SevenNet-l3i5 (machine-learned potential) predicts that AgNaSe in P4/nmm (SL with (m, n) = (1, 1)) has a bulk modulus of 35 GPa.